Computed values

Task: estimate the r2SCAN+rVV10 result for the reaction N-SiH2(NEt2)* + N → N-SiH2(NEtCHMe)* + NH (hydrogen abstraction by a radical; following N-H* + SiH2(NEt2)2 → N-SiH2(NEt2)* + HNEt2; the grafted Si is bonded to one NH of the surface) on β-Si3N4(0001) with 6.0 NH2 and 6.0 NH per nm² (1.50 nm² cell).
Answer: saddle-point distance R(N···H) of the bond formed in the reaction 1.26 Å, saddle-point distance R(C···H) of the bond broken in the reaction 1.41 Å and lower limit on ν$_{i}$ of the TS imaginary mode 1342 cm^-1

Q: What does PW6B95-D3(BJ)//ωB97X-D3(BJ) give for the gas-phase oxidative addition Ru(chd)(CO)2 + HCl → RuH(chd)Cl(CO)2 (chd: 1,3-cyclohexadiene) (remark: the same calculation in ωB97M-V missed its lab check on activation energies; part of the path wasn't followed, so the barrier may be higher; a lower saddle may exist)?
A: The relative enthalpy ΔH of the singlet TS in step 2 of 2 at 298 K (separated reactants as zero) is -16.6 kJ mol⁻¹.